First-principles data

Task: estimate the DFT-HSE06 result for orthorhombic Pt5Mg in No. 65 (under uniaxial strain of +1.5% in the [100] direction).
Answer: cell volume per atom 15 Å^3/atom

Task: estimate the DFT-HSE06 result for tetragonal IrW2Ti in No. 131 (lattice fixed to that of TiV2Ir).
Answer: calculated bandgap energy 0.0 eV

Task: estimate the HISS result for orthorhombic NiRu in No. 59.
Answer: cell volume per atom 12 Å^3/atom

Task: estimate the BEEF-vdW result for tetragonal Zr2Pd in No. 140.
Answer: formation energy from the elements -0.4 eV per atom